r2SCAN meta-GGA run on cubic Fe8Co16Sn7B [Fm-3m] finished: max. atomic moment = 3.19 Bohr magnetons, saturation magnetization = 1.34 T, absolute value of the spin polarization at EF = 100 %, lowest energy among non-FM spin configurations, referenced to FM = 110 meV per magnetic atom
r2SCAN meta-GGA run on tetragonal Rb2SrV2O6 [I4/mmm] finished: max. atomic moment = 0.68 Bohr magnetons, saturation magnetization = 0.00 T, lowest energy among non-FM spin configurations, referenced to FM = -41 meV per magnetic atom
r²SCAN+U+rVV10 run on tetragonal BaLa2NiO5 [P-42_1m] finished: max. atomic moment = 1.60 Bohr magnetons, saturation magnetization = 0.00 T, lowest energy among non-FM spin configurations, referenced to FM = -128.6 meV per magnetic atom
r2SCAN meta-GGA run on Li31MnO8SeCl15 [Pm] finished: max. atomic moment = 3.80 Bohr magnetons, saturation magnetization = 0.00 T, lowest energy among non-FM spin configurations, referenced to FM = -1 meV per magnetic atom
r2SCAN meta-GGA run on rhombohedral TlGd9O14 [R3m] finished: max. atomic moment = 6.84 Bohr magnetons, saturation magnetization = 0.00 T, lowest energy among non-FM spin configurations, referenced to FM = -4.7 meV per magnetic atom
r2SCAN meta-GGA run on CoTe [R3m] (remark: the magnetic order is undecided) finished: max. atomic moment = 1.10 Bohr magnetons, saturation magnetization = 0.00 T, absolute value of the spin polarization at EF = 0.00 %, lowest energy among non-FM spin configurations, referenced to FM = -1 meV per magnetic atom
r²SCAN+U run on monoclinic Li2Al2VO5 [P2/c] finished: max. atomic moment = 2.10 Bohr magnetons, saturation magnetization = 0.00 T, lowest energy among non-FM spin configurations, referenced to FM = -391 meV per magnetic atom
r2SCAN meta-GGA run on orthorhombic GdAsO3 [Pnma] (remark: the magnetic order is undecided) finished: max. atomic moment = 6.87 Bohr magnetons, saturation magnetization = 0.00 T, lowest energy among non-FM spin configurations, referenced to FM = 0.0 meV per magnetic atom